Computed values

## sodium manganese chromium fluoride NaMnCrF6 (P321)
r²SCAN+U results
incompressibility: 59 GPa

## YPtGa (Pnma)
DFT-r2SCAN results
incompressibility: 122 GPa